Calculated properties

formula; space group; case; theory; remark; result
h-BN; P6_3/mmc; (B_N–O_N) defect complex, at the measured lattice, charge 0, spin 1/2, about C1 symmetry, nucleus: N with 3 B at 1.44 to 1.45 Å, 3.27 Å from the atom with the most spin, the lower in isotropic coupling's size of 2 such; DD-PBE0 on HSE06 geometries; -; "a_iso(¹⁴N) 3.12 MHz; ¹⁴N dipolar HFCC A_dip (A∥ = A_iso + 2A_dip) 0.78 MHz; ¹⁴N quadrupole coupling constant e²qQ/h -0.13 MHz; site spin magnetisation (Voronoi-cell integration) 0.016 electrons"
Si(001)–Si4O5N2 interface; -; "O vacancy with added F (charge +1; 0.3 Å into the amorphous Si4O5N2 from the interface; nearest its centre are F at 0.1 Å, Si at 1.7 Å and Si at 2.0 Å) in a stack"; PBEsol on HSE06 geometries; "atoms' shifts narrowly missed their lab check; one small model of the interface"; "defect-induced chemical shift of the silicon 2p binding energy (initial state, one atom, lower-valued of 2 environments at 3.9 Å from the defect centre) 0.34 eV; initial-state Si 2p core-level shift (CLS) in binding energy due to the defect for a single atom at 3.9 Å from its centre (higher in value of 2 inequivalent sites there) 0.46 eV; initial-state Si 2p binding energy shift due to the defect, for a single atom 4.1 Å from the defect centre 0.43 eV"
amorphous Ga-Zn oxide (Ga:Zn = 5:1); -; Ga atom (bonded to 5 O at 1.83 to 2.05 Å) (the lower in coupling of 2 such), defect-free, quenched sample 8; HSE06 on r2SCAN geometries; "such values missed their lab check; a learned potential made the glass"; ⁷¹Ga QCC (C_Q) -20.5 MHz
monoclinic HfO2; P2_1/c; point defect Ni_i, net spin 1 μB at charge +1 and 0 μB at charge 0; r2SCAN; "a lower electronic state was found; one vibration describes it poorly; the host also self-traps holes; such values missed their lab check"; emission linewidth at 0 K for hole capture by the 0 charge state 0.38 eV
substitutional Ir atom in the topmost atomic layer of the stepped Ru(10-15) surface; -; -; BEEF-vdW on rescaled rev-vdW-DF2 geometries; the same calculation in rev-vdW-DF2 missed its lab check on pure metals; "substitutional formation energy E_form (Ir supplied by solid iridium, Ru removed to solid ruthenium) -0.30 eV; seg. energy (ref. like site at depth 3.9 Å, negative favors this site) -0.11 eV"
C dangling bond (backed by three Si) with added H near the interface of nitrided SiO2 on 4H-SiC(11-20); -; 0.8 Å into the 4H-SiC from interface 1; HISS; "one site in one model; a lower structure may be missing; the same calculation in HSE06 missed its lab check"; "E_b(H) at constant q = 0 (vs. free H atom, E_b > 0 means bound) 4.51 eV; H binding energy E_B w.r.t. the free atom in the p-type limit (E_F at the VBM of 4H-SiC, positive means bound) 4.51 eV; binding energy relative to an isolated H atom with the Fermi level at midgap of 4H-SiC (positive = bound) 4.51 eV; binding energy relative to an isolated H atom with the Fermi level at the conduction band minimum of 4H-SiC (positive = bound) 2.89 eV"
TiB2; P6/mmm; diffusion of interstitial tin; r2SCAN; -; "Q_Bader(Sn), lowest-energy state -0.38 e; Sn magnetic moment in the lowest-energy configuration 0 Bohr magnetons; relaxation volume in the lowest-energy state 28.9 Å^3; shortest Sn-B distance in the lowest-energy state 2.05 angstrom; shortest Sn-Ti distance in the lowest-energy state 2.52 angstrom"
amorphous In-Ga-Zn oxide (In:Ga:Zn = 1:3:6); -; "O atom (bonded to 4 Zn; 3.34 Å from the defect) at interstitial H (charge +1; as a hydroxyl; nearest metals Zn at 2.5 Å, Ga at 2.7 Å, In at 2.8 Å, Zn at 3.0 Å and Zn at 3.1 Å)"; HSE06 on r2SCAN geometries; "such values missed their lab check; a learned potential made the glass"; ¹⁷O C_Q -2.51 MHz